Relaxed structures from a DFT study of the aqueous cleavage of the Si-O bond of Si(CH=CH2)(CH3)2-OSiH3 (a cluster model of a silylated oxide or low-k film) by water (helped by H3PO4); 3 further explicit waters

They can include metastable forms and fragments. Learned potentials proposed many of the starting structures.

The reactants' complex (4 C, 23 H, 9 O, 1 P and 2 Si atoms, singlet), relaxed in B3LYP-D4 in a continuum of water:
39
pbc="F F F"
C -1.046 3.393 0.988
C -0.345 3.055 -0.108
Si 1.216 2.039 -0.09
C 2.581 2.936 -0.977
C 1.691 1.517 1.625
O 0.896 0.618 -0.955
Si 0.263 0.271 -2.452
O -1.656 -3.321 -2.187
O 1.266 -1.638 0.412
P -0.095 -2.235 0.952
O 0.169 -3.769 1.051
O -0.256 -1.835 2.451
O -1.244 -1.834 0.083
O -2.633 0.479 0.505
O -1.676 0.211 3.018
O 0.283 -4.952 -1.228
H -0.746 3.064 1.989
H -1.95 4.012 0.937
H -0.707 3.426 -1.079
H 2.275 3.217 -1.998
H 3.482 2.305 -1.048
H 2.848 3.859 -0.435
H 0.886 0.947 2.111
H 1.914 2.401 2.244
H 2.593 0.884 1.596
H 0.586 -1.14 -2.751
H -1.204 0.471 -2.446
H 0.876 1.163 -3.466
H -1.549 -2.706 -1.421
H -1.394 -2.808 -2.965
H 1.168 -0.77 -0.071
H 0.243 -4.269 0.156
H -0.801 -0.987 2.673
H -2.122 -0.325 0.245
H -2.125 1.23 0.158
H -1.135 0.986 3.233
H -2.094 0.419 2.139
H -0.028 -5.87 -1.187
H -0.43 -4.447 -1.702

The products' complex (4 C, 23 H, 9 O, 1 P and 2 Si atoms, singlet), relaxed in B3LYP-D4 in a continuum of water:
39
pbc="F F F"
C -3.956 -2.753 -0.805
C -3.584 -1.547 -0.348
Si -2.045 -1.218 0.646
C -1.013 -2.758 0.812
C -2.452 -0.465 2.3
O 0.28 1.806 1.121
Si -0.206 3.313 1.625
O 1.398 -0.316 2.515
O 3.391 -0.689 -1.875
P 2.252 -0.28 -0.898
O 2.55 -1.157 0.364
O 2.184 1.187 -0.584
O 0.928 -0.792 -1.577
O 2.41 2.869 -2.746
O -1.166 -0.069 -0.228
O 3.566 0.747 -3.981
H -4.88 -2.904 -1.376
H -3.352 -3.651 -0.628
H -4.241 -0.691 -0.567
H -0.729 -3.16 -0.174
H -0.089 -2.536 1.369
H -1.561 -3.543 1.358
H -3.047 -1.166 2.908
H -3.033 0.465 2.182
H -1.531 -0.226 2.857
H -1.351 3.09 2.534
H 0.893 4.003 2.344
H -0.624 4.141 0.466
H 0.882 0.452 2.179
H 0.74 -0.941 2.855
H 3.456 -0.146 -2.751
H 2.088 -0.859 1.228
H 1.033 1.698 0.466
H 3.03 3.584 -2.535
H 2.312 2.354 -1.91
H -0.755 0.657 0.3
H 0.075 -0.522 -1.091
H 3.152 1.59 -3.656
H 2.995 0.434 -4.7

An intermediate (4 C, 23 H, 9 O, 1 P and 2 Si atoms, singlet), relaxed in B3LYP-D4 in a continuum of water:
39
pbc="F F F"
C 1.861 -0.25 1.258
C 1.09 0.574 0.535
Si -0.621 1.162 0.993
C -2.021 1.063 -0.239
C -0.896 1.834 2.714
O -1.084 -0.721 1.687
Si -1.746 -1.34 3.099
O -0.203 2.964 0.287
O 2.349 -1.116 -2.196
P 1.103 -0.585 -3.034
O -0.198 -0.95 -2.38
O 1.128 -1.443 -4.408
O 1.372 0.859 -3.348
O -0.602 -2.361 -0.226
O 1.949 -3.287 -0.723
O 0.402 3.058 -2.217
H 2.884 -0.499 0.953
H 1.51 -0.714 2.186
H 1.523 1 -0.378
H -1.711 1.453 -1.22
H -2.396 0.041 -0.373
H -2.852 1.693 0.121
H -0.63 2.898 2.786
H -0.285 1.285 3.448
H -1.954 1.736 3.008
H -1.98 -2.781 2.858
H -0.797 -1.147 4.217
H -3.017 -0.642 3.388
H 0.481 3.461 0.767
H 0.044 3.003 -0.706
H 2.203 -1.96 -1.672
H -0.477 -1.818 -1.067
H 1.899 -1.255 -4.968
H -1.338 -2.967 -0.403
H -0.908 -1.4 0.938
H 1.043 -3.084 -0.393
H 2.519 -3.26 0.06
H -0.38 3.293 -2.74
H 0.738 2.203 -2.612
